Calculated properties

With DFT-r2SCAN, we obtain for Cu2LiF6 (P4_2/mnm) a largest atomic moment of 1.04 μB, a magnetisation of 0.00 T and a lead of parallel spins over the best other order of -10.4 meV per magnetic atom.